Calculated properties

LDA predicts that Cd4CoCu3 in P4/mmm, tetragonal has an electronic density of states near the Fermi level (within about 0.4 eV) of 0.532 states/eV per atom, a spin polarisation near the Fermi level of -21.01 %, a shear modulus (VRH average) of 32.13 GPa, a Young's modulus E in the Hill approximation of 89.16 GPa, an elastic constant C11 of 213.0 GPa and an elastic constant C12 of 53.82 GPa.
GGA-PBEsol gives In4AlBP2Bi4 in C222 (2 + 2 superlattice) an electronic density of states near the Fermi level (within about 0.4 eV) of 0.130 states/eV per atom.